When a carbon atom occupying an oxygen lattice site ($\mathrm{C_{O}}$) in cassiterite (tin(IV) oxide) (charge +3, spin 1/2, about C1 symmetry, nucleus: Sn with 4 O at 1.96 to 2.12 Å and 1 C at 2.18 Å, 2.18 Å from the atom with the most spin) is calculated with r2SCAN on HSE06 geometries (remark: this charge is never the stable one; a lower, rearranged state exists; the isotropic part lacks core polarization), the isotropic ¹¹⁹Sn hyperfine coupling a is -2830 MHz and the axial ¹¹⁹Sn hyperfine coupling b (A∥ = a + 2b) is -75.4 MHz.